{"compound": "GaAl2P3", "space_group": "R3m", "method": "r2SCAN+rVV10", "shear modulus [GPa]": 52, "Young's modulus [GPa]": 131}
{"compound": "SbB3O6", "space_group": "C2", "method": "DFT (r2SCAN)", "shear modulus [GPa]": 40, "Young's modulus [GPa]": 98}